Simulation summary

crystal & symmetry & case & functional & work function φ [eV] \\
\hline
Ir2HfIn & Fm-3m & (110) surface & DFT-PBEsol & 4.40 \\
Sc2LuGe3(1 0 3) & Cmcm & - & DFT (r2SCAN) & 4.03 \\